Q: What does MGGAC give for MnFe4Pd2Ni [P4/mmm] (+2.4% uniaxial strain along [100])?
A: The density of states within about 0.2 eV of the Fermi energy is 0.656 states/eV per atom, the spin polarization near the Fermi level is -61.26 % and the largest single-site spin moment (m_max) is 3.640 μ_B.